First-principles data

1. neutral OV defect in 3C-SiC strained by (0%, 0%, −2%): ΔSCF r2SCAN with Berry-phase dipoles Stark dipole moment along z -0.565 D